interstitial hydrogen in low-density amorphous InGaZnO4 (5.24 g/cm³) by HSE06 (relaxed in HSE06) (remark: a learned potential made the glass; not checked against measurements) → standard deviation over sites of the lowest single-hop barrier (charge +1, the proton moves to another O) 0.32 eV